Computed values

At the DFT-r2SCAN level, S on N's site with added H near the interface of Si3N4 on the polar faces of GaN (3.9 Å deep in GaN, interface 1, Ga-face (0001) GaN/Si₃N₄) (remark: one site in one model; the same calculation in HSE06 missed its lab check) shows an E(+2/0) − EV, with EV of GaN of 2.03 eV.
According to r²SCAN with a full core hole, an O atom (neighbours Ga at 1.88 Å (which has 4 O), Zn at 1.94 Å (4 O), Zn at 2.03 Å (5 O), In at 2.26 Å (5 O)) in amorphous multicomponent oxide with In, Ga and Zn cations in a mole ratio of 1:1:2 (defect-free, melt-quenched sample 6, broadened by 1 eV, energy scale aligned to the experimental peak of ZnO) (remark: such values missed their lab check; a learned potential made the glass) has a rising-edge energy at 0.25 Mb in the O K-edge absorption spectrum of 532.22 eV, an intensity-weighted mean energy of the O K-edge absorption (528–548 eV) of 538.76 eV, a position of the 1st of 4 absorption peaks at the O K edge of 535.1 eV, an energy position of oxygen K-edge XANES peak 2 of 4 of 536.7 eV, an O K-edge XANES peak position (peak 3 of 4) of 538.6 eV and a photon energy of the 4th of 4 absorption maxima at the oxygen K edge of 542.9 eV.
According to rev-vdW-DF2, W(110) with adsorbed W(CH₂)(CH₃)₅ (remark: some starts fell apart, so it may be short-lived) has a nearest-neighbor distance from adsorbate W to surface W of 2.62 Å, a shortest C–W bond length between adsorbate and surface of 2.22 Å, a shortest H–W bond length between adsorbate and surface of 2.09 Å, a largest W-C bond length inside the adsorbate of 2.59 Å, a largest C-H bond length inside the adsorbate of 1.18 Å and a largest W-H bond length inside the adsorbate of 2.03 Å.
According to DFT-r2SCAN, an In atom (bonded to 5 O; 2.68 Å from the defect) at an O vacancy holding two H (charge 0; as one H on metal and a hydroxyl; the missing O was bonded to 3 In; nearest metals In at 2.0 Å, In at 2.2 Å, In at 2.3 Å, Zn at 3.0 Å and In at 3.2 Å) in InGaZnO₄ in the amorphous phase (remark: not checked against measurements; a learned potential made the glass; includes a lasting rearrangement of the glass; with the core hole its sign may differ) has an initial-state In 1s core-level shift (CLS) from the mean In binding energy in the defect-free film of 0.32 eV and a defect-induced initial-state shift in the In 1s binding energy of the same atom of 0.17 eV.
At the optB88-vdW//rev-vdW-DF2 level, the reaction CH2CCHCCH* → CH2CCHCC* + H* on Al/Cu-terminated η2-CuAl(001) (axes b < c < a) (remark: not checked against measurements) shows a reaction energy relative to isolated adsorbed species, without coadsorbate interactions of 0.14 eV.
According to DD-PBE0 on HSE06 geometries, the point defect Pt_{Ga} in cubic GaAs (charge 0, spin 3/2, about Td symmetry, nucleus: As with 4 Ga at 2.45 to 2.46 Å, 10.12 Å from the atom with the most spin, mean of 12 alike) (remark: the ground state is unsure) has a ⁷⁵As nuclear quadrupole coupling constant of 1.20 MHz and a spin-up minus spin-down electron count in the atom's Voronoi cell of 0.009 electrons.
According to r²SCAN+rVV10, a Ta adatom on Rh(100) (remark: this method missed its lab check on metal adatoms; the adatom is metastable, as it's lower once it enters or rearranges the surface; the program warned about an electronic state) has an E_ads (vs. isolated atom, negative = bound) of -8.901 eV.
At the PBEsol on HSE06 geometries level, Be on Si's site next to Sc on Si's site in 4H-SiC (space group P63mc) (4H polytype, charge 0, spin 1/2, on the quasi-cubic site of Si and the quasi-cubic site of Si, about C1 symmetry, nucleus: Sc with 5 C at 2.12 to 2.91 Å, part of the defect, 3.79 Å from the atom with the most spin) shows a spin-up minus spin-down electron count in the atom's Voronoi cell of 0.030 electrons.
According to r²SCAN molecular dynamics, the recoil ejection of Al from the surface of clean Al(100) (θ = 0° kick along the outward normal to Al, 12.36 eV, anchored by 12 Al-Al bonds, 2.03 Å below the highest atom, 1.27 nm² cell, 0 K, single trajectory) has an attractive force drawing Al back to the surface after 51.96 fs of 1.16 eV/Å, an attractive force drawing Al back to the surface after 60.12 fs of 1.18 eV/Å, an attractive force drawing Al back to the surface after 70.64 fs of 1.09 eV/Å, an attractive force drawing Al back to the surface after 80.14 fs of 1.00 eV/Å, an attractive force drawing Al back to the surface after 92.55 fs of 0.87 eV/Å and an attractive force drawing Al back to the surface after 106.24 fs of 0.71 eV/Å.
According to rev-vdW-DF2, the band of the Hf-O stretch of O bonded to Hf and Mo (mixed with the antisymmetric Hf-O stretch of O bonded to three Hf and Mo; the higher in wavenumber of 2 such; 2 modes per cell) at the reacting site after the step O-H* + O-MoO2Cl* → (O)2MoO2* + HCl (earlier: MoO2Cl2 binds at O-H and loses Cl as HCl) on hydroxylated monoclinic HfO₂(1̄11) with terminal and bridging OH densities of 2.3 and 2.3 nm⁻² respectively (1.3 nm² surface cell) (remark: other bonds also changed, which the equation doesn't show; the product may have lower forms) has a ⟨d⟩ of the stretching bonds of 2.102 Å.
At the rev-vdW-DF2 level, the band of the rock of BH2 bonded to Si (one mode per cell) at the reacting site after the step BH3(g) → BH2* + H* (at the two atoms of one dimer (bare Si and bare Si)) on clean Si0.5Ge0.5(001)-2×1 (2.5 nm² cell) (remark: the product may have lower forms) shows a harmonic normal-mode frequency of 575 cm^-1.
At the DFT-PBEsol level, layered hexagonal AlN alloyed with Zn and Hf (8.33% and 8.33% of the cation sublattice, respectively), flat layers imposed (wz (0001) in-plane lattice, ε∥ = +2%, 1 SQS, Al₄₀Zn₄Hf₄N₄₈) (remark: the same calculation in HSE06 missed its lab check) shows a calculated VBM–CBM gap (counting any defect levels) of 2.14 eV.
According to r²SCAN on HSE06 geometries, the point defect W_{C} in diamond (C) (charge 0, spin 1, about Td symmetry, nucleus: C with 4 C at 1.54 Å, 3.57 Å from the atom with the most spin, mean of 6 alike) has a spin-up minus spin-down electron count in the atom's Voronoi cell of 0.000 electrons.
At the dielectric-dependent r²SCAN hybrid on r²SCAN geometries level, In vacancy at the In-type core of a perfect 60-degree dislocation in cubic InP (space group No. 216) (Burgers vector 1/2⟨110⟩, line along ⟨110⟩, glide plane (111), core structure: glide set, with a 5/7 ring and a single period, one defect per 16.7 Å of line) (remark: the same calculation in r2SCAN missed its lab check in Si; includes the potential of a charged line, which depends on the cell; a neighbour fills the vacancy at the core or in the bulk) shows an Eb to the dislocation (Eb > 0 attractive), EF at midgap, q_core = -1, q_bulk = +1 of 2.18 eV.
At the r²SCAN+rVV10 level, an antipolar Pbca Hf₀.₅Zr₀.₅O₂ (201) slab in vacuum (8 cation layers) (indexed using lattice parameters 10.0, 5.2 and 5.1 Å, alternating planes of hafnium and zirconium, uptake of 6 H₂O per 75 Å² cell on each face) (remark: not checked against measurements) shows a surface stress σs parallel to the 5.24 Å side of the cell (+ tensile, − compressive) of -0.53 N/m, a diagonal component of the surface stress tensor perpendicular to the 5.24 Å lattice vector (tension taken as positive) of 0.47 N/m and an abs. shear surface stress (along the 5.24 Å cell axis) of 0.24 N/m.
At the r²SCAN molecular dynamics level, one impact of a neutral 50 eV Ar atom on bare Si(100), with buckled dimers (p(2×2)) (incident along the normal, on a line that passes 1.31 Å from Si 0.7 Å below the top and 0.90 Å from Si 1.4 Å below the top, slab at 0 K) (remark: not checked against measurements; the slab is thin for this impact; not converged with the k-mesh; one trajectory, not a mean) shows a number of unrestored bonds in the slab between the remaining atoms, after relaxing of 15 and a number of new bonds in the slab between the atoms that remain, after relaxing of 25.